Calculated properties

Co2NiSi6 (P-3m1, trigonal) (at 8 GPa) was studied in r²SCAN, where its density of states within about 0.2 eV of the Fermi level equals 0.201 states/eV per atom.